DFT results

| compound | symmetry | theory | bulk modulus [GPa] |
|---|---|---|---|
| ordered Mg0.2Zn0.6Cd0.2Te | P1 | PET-OMat-S (machine-learned potential) | 39 |
| SrMgPdGe2 | I-4m2 | PET-MAD-S 1.6 (machine-learned potential) | 66 |
| Sc2SnN3 | Immm | DFT-PBEsol | 164 |
| Hf2W3Pt | R-3m | DFT-PBEsol | 236 |
| In2AlNP2 | I-4m2 | DFT-PBEsol | 90 |
| TaNb2Si2 | P4/mbm | PET-OMat-S (machine-learned potential) | 196 |
| ZrTa2C | Cmmm | PET-OMat-S (machine-learned potential) | 188 |
| Rb2ZnI3Cl | Immm | DFT-PBEsol | 16 |
| BaAuZn2Sn | I4mm | PET-MAD-S 1.6 (machine-learned potential) | 57 |
| Ag2TeBr6 | R-3 | rVV10 | 22 |
| VSi2C3 | P3m1 | DFT-PBEsol | 211 |
| ZrVO4 | Pc | PET-OMat-S (machine-learned potential) | 191 |
| LaCdGa2Al | I-4m2 | DFT-PBEsol | 76 |
| V4ZnC2S | P-6m2 | SevenNet-0 (machine-learned potential) | 145 |
| MgCdHgTe3 | Cm | PET-MAD-S 1.6+D3(BJ) (machine-learned potential) | 40 |
| Li2TlSbBr6 | R-3 | PET-OMat-S (machine-learned potential) | 13 |